[DFT (PBEsol)] niobium metal (Nb) (space group Im3̄m): DOS near E_F (about ±0.2 eV) = 1.525 states/eV per atom, average Fermi velocity = 5.588 10⁵ m/s
[DFT (PBE)] Ca₂AgSi, (010)-cut slab, roughly 8 angstroms thick, using the ordered phase's crystallographic axes: DOS near E_F (about ±0.2 eV) = 0.594 states/eV per atom